r2SCAN predicts that Ni3Pt2Ag (Cm, no. 8) (on the lattice of Ru3Pt2Ag) has a net moment of 0.54 μB per atom.
MGGAC predicts that Tl2VI5Br (I4mm) has a net moment of 0.11 μB per atom.
r2SCAN gives ScCo2TaO6 (R3, no. 146) (remark: doubtful: the cells may be in different spin or electronic states, so their differences needn't come from the stated change) a net moment of 0.20 μB per atom.
mTASK predicts that Ba2UCrO6 (P4/mmm, no. 123) (P4/mmm order with 33% unlike pairs) has a net moment of 0.40 μB per atom.
PBEsol gives V2Fe3Pt3 (Pmmm) (remark: doubtful) a net moment of 0.46 μB per atom.
LDA gives LiMnAu2 (Fm-3m) (spins parallel) a net moment of 1.04 μB per atom.
PBEsol+SOC gives PbMoF6 (I4/m, no. 87) a net moment of 0.25 μB per atom.
LDA predicts that Rb5RhTeO2 (P4/mmm, no. 123) has a net moment of 0.22 μB per atom.